First-principles data

Formula	Space group	System	Method	Remark	Result
gaseous ZrCl2Br2⁺	-	doublet, cation of: dibromodichlorozirconium	ωB97X-D3(BJ)	-	r(Zr-Cl) (center to ligand) 2.263 Å; r(Zr-Br) (center to ligand) 2.532 Å; Br–Zr–Br valence angle 71 °; bond angle ∠(Br–Zr–Cl) 116 °; Cl–Zr–Cl valence angle 115 °
amorphous InGaZnO_x (In/Ga/Zn molar ratio 1/1/2)	-	O atom (bonded to 1 In, 1 Ga and 2 Zn; 3.27 Å from the defect) at interstitial H (charge -1; as H on metal; nearest metals Ga at 1.7 Å, In at 1.9 Å, Zn at 2.7 Å, In at 3.1 Å and Zn at 3.2 Å)	r²SCAN	such values missed their lab check; a learned potential made the glass; usually not the lowest form at this charge	electric quadrupole coupling constant C_Q of the O-17 nucleus -3.47 MHz; η (EFG) 0.50
gas-phase dissociative electron attachment e⁻ + Si(O)Me → SiO + CH3⁻	-	-	r2SCAN-D4//ωB97X-D3(BJ)	not checked against measurements	thermodynamic threshold (T = 0 K) 1.23 eV
N₂(a) → 2 N(a) over Rh(111) predosed with N to 6.0 atoms/nm²	-	supercell area of 1.01 nm²	harmonic transition-state theory on optB88-vdW//rev-vdW-DF2	the same calculation in rev-vdW-DF2 missed its lab check on clean surfaces' barriers; the layer rearranges into a lower form than its reference; the layer has a lower arrangement that the search missed	lg(k_rev/s⁻¹) at 300 °C, site-normalised, unit coverages -2.4
one added water molecule (whole or as two hydroxyls) in amorphous In-Ga-Zn oxide (In:Ga:Zn = 1:2:1)	-	at a site beside a void where it rests at charge 0 as two hydroxyls, with O bonded to Ga at 1.88 Å, In at 2.18 Å, and O bonded to Ga at 1.90 Å, In at 2.33 Å	HSE06 (relaxed in HSE06)	a learned potential made the glass; not checked against measurements, and a related check on crystals missed; one site in one model	energy of two hydroxyls relative to the intact molecule -0.62 eV
clean m-HfO₂(1̄11)	-	top Hf atom (originally bonded to 6 O) carrying 4 acac (the surface has 4 H on its O atoms), 1.31 nm² supercell	r2SCAN+rVV10	a state may be metastable; crowded by its periodic images	QTAIM charge of the Hf atom 2.77 e; overall QTAIM (Bader) charge of the ligands -2.96 e; outward displacement Δz of the hafnium atom 2.04 Å; shortest hafnium–surface bond length 1.99 Å; number of remaining Hf–surface bonds 2
sapphire (aluminium oxide)	-	Ga-H pair (Ga_{Al}–Hᵢ), charge +1, C1 symmetry, local vibrational mode: the 2nd highest of 3, a bend or wag of H across its bond to O	r²SCAN	-	mode frequency (harmonic) 1271 cm-1; harmonic vibrational frequency of the deuterated defect (H → D) 935 cm-1
diamond cubic elemental silicon	-	Zn-O pair (Zn_{Si}–Oᵢ), most stable geometry for each charge state	HSE	-	relaxation volume for q = -1, EF at the VBM 13.5 Å^3; relaxation volume ΔV_rel of the -1 charge state, Fermi energy at the conduction band edge 16.4 Å^3; min. slope of formation energy vs. (001) biaxial tensile strain across orientational variants of the defect, q = -1, EF = VBM -128 meV/%; largest (most positive) strain derivative of the formation energy among defect orientations, (001) biaxial tension, charge state -1, Fermi level at the valence band maximum -55 meV/%; lowest slope of formation energy vs. tensile strain among defect orientations, uniaxial stress along [110], charge -1, Fermi level at the valence band maximum -117 meV/%; strain coefficient of the formation energy (tension positive) for uniaxial loading along [110] with free lateral relaxation, most positive over orientations, charge -1, Fermi level at EV -3 meV/%
gas-phase reaction Fe(tfac)3 → Fe(tfac)2 + tfac	-	tfac: trifluoroacetylacetonato	a collision-limit estimate on PBE0-D3(BJ)	not checked against measurements; a ground state's spin is unsure	maximum possible log10 k∞ at 200 °C, k∞ in s⁻¹ -2.3; maximum possible log10 k∞ at 300 °C, k∞ in s⁻¹ 1.8; maximum possible log10 k∞ at 400 °C, k∞ in s⁻¹ 4.6
CH3NH adsorbed on Si-terminated IrSi(011) (axes b < a < c)	-	-	rev-vdW-DF2	this method missed its lab check	formation energy relative to CH₄(g), NH₃(g) and H₂(g) -0.07 eV
2×1-reconstructed Si₀.₅Ge₀.₅(100) surface, one F per dimer atom	-	etch step (*Ge)2(*GeF)SiF + F(g) → (*Ge)2SiF2 + *GeF• (F• breaking the Si-Ge dimer bond, from the Si side), Si site, starting bonds (Å): F 1.59, Ge 2.38, Ge 2.39, Ge 2.46, cell 1.22 nm²	rev-vdW-DF2//r2SCAN+rVV10	not checked against measurements; one random arrangement of the alloy	reaction energy with the separated reactants as the zero of energy -4.59 eV
clean a-InGaZnO₄ slab	-	surface Ga atom (bonded to 4 O, and to F of the adsorbate; 1.7 Å below the adsorbate-free surface's top heavy atom) beside intact adsorbed XeF2, coverage 0.86 × 10¹⁴ cm⁻²	r2SCAN ΔSCF on r2SCAN+rVV10 geometries	its lab check passed, but had no case like this; one small patch, and a learned potential made the glass; at best metastable, as a reacted form is lower	XPS chemical shift of Ga 2p3/2 from the substrate component -0.03 eV; Ga 2p3/2 initial-state shift vs. the substrate line -0.33 eV; ΔBE_final(Ga 2p3/2) vs. substrate peak 0.30 eV
AgCuO2	C2/m	r2SCAN structure, axes b < c < a	PBEsol + Boltzmann transport with a constant mean free path	the same calculation in r2SCAN missed its lab check; it has a gap, or nearly one, in some functional, so may be no metal; the lattice has imaginary phonons at 295 K in one or more functionals; so anisotropic that a polycrystal's value can lie far from the mean	directionally averaged low-field Hall coefficient R0 at T = 295 K -4.89 ×10⁻¹⁰ m³/C
interstitial H in amorphous In-Ga-Zn oxide (In:Ga:Zn = 3:2:1)	-	-	DD-PBE0	a learned potential made the glass; not checked against measurements; leaves out levels buried in the valence band; some of its traps are shallow in r2SCAN, and may ionise in a larger cell	standard deviation over sites of the filled Kohn-Sham defect level (charge -1, as a hydroxyl beside two trapped electrons) 0.39 eV
thermal atomic layer deposition of Ir on Ir(211) from Ir(CH₂CHCH₂)₃ and O₃, with Ir(CH₂CHCH₂)₃ dosed first	-	doses: 10 Pa for 2 s then 100 Pa for 10 s, with 5 s purges	a mean-field microkinetic model on r2SCAN+rVV10//rev-vdW-DF2 (worse than guessing on published processes)	this model missed its lab check; every site acts as a step edge in the model; the precursor already loosens a ligand as it lands; the model has no sink for the precursor's carbon, so any that stays limits growth; no sign that the precursor is stable; saturation is unsure, as dense layers rebuild the surface; the window has gaps; near this end, growth that counts as self-limited may still rise with the dose	upper edge of the ALD window within the scanned range of 50 to 400 °C 325 °C
cobalt monosilicide (CoSi)	P2₁3, No. 198	free-standing 1.1 nm thick (100) film, thickness 20 atomic layers, each face terminated by Co and Si and cut 0.87 Å above the subsurface Co/Si layer, ordered O adatoms on the top face only, areal density 5.2 nm⁻²	RPBE on rescaled r2SCAN geometries	not checked against measurements	E_ads per O atom (vs. ½ O₂, negative = exothermic, ZPE excluded) -2.36 eV